With hybrid DFT (HSE06), we obtain for CdHgZn2S4 (space group C2) a calculated band gap of 2.1 eV. Calculations on H$_4$CdO$_2$F$_2$ (space group C2/m) with BEEF-vdW yield a volume of 11 Å³/atom. With PET-OMat-S (machine-learned potential), we obtain for TaTi$_2$C (space group Cmmm) a formation energy of -0.4 eV/atom. Calculations on Ir$_8$Ag (space group I4/mmm) with DFT (LDA) yield a density of states within about 0.2 eV of the Fermi level of 1.175 states/eV per atom. Calculations on BaScRhO$_6$ (space group P-31c) (-3% isotropic strain within the (0001) plane) with DFT (r2SCAN) yield a volume of 15 Å³/atom. Calculations on Zr3SSe3Te2 (space group P3m1) (-2.4% biaxial strain in the (0001) plane) with rev-vdW-DF2 yield a volume of 26 Å³/atom. Calculations on HfTiNi (space group Pnma) with DFT-PBEsol (remark: without LO-TO splitting) yield a highest zone-center phonon of 275 cm-1. Calculations on Sc2AsSbO8 (space group Cmmm) with SevenNet-0 (machine-learned potential) (remark: without LO-TO splitting) yield a highest zone-center phonon of 758 cm-1.